{"compound": "tetragonal Al₄Cu₃Ti", "space_group": "#123", "method": "rVV10", "mean density of states in a window of roughly ±0.2 eV centred on EF [states/eV per atom]": 0.445}
{"compound": "MoPt2-type Ni₂V", "method": "PBEsol", "mean density of states in a window of roughly ±0.2 eV centred on EF [states/eV per atom]": 0.845, "mean Fermi speed [10⁵ m/s]": 3.529, "direction-averaged Drude plasma frequency [eV]": 5.383, "directionally averaged resistivity–mean free path product [10⁻¹⁶ Ω m²]": 6.740}
{"compound": "tetragonal LiNSSr₂", "space_group": "#123", "system": "in the LiCa₂NS lattice", "method": "r2SCAN", "mean density of states in a window of roughly ±0.2 eV centred on EF [states/eV per atom]": 0.054}
{"compound": "monoclinic Al₆Cu", "space_group": "#12", "method": "PBEsol", "mean density of states in a window of roughly ±0.2 eV centred on EF [states/eV per atom]": 0.374}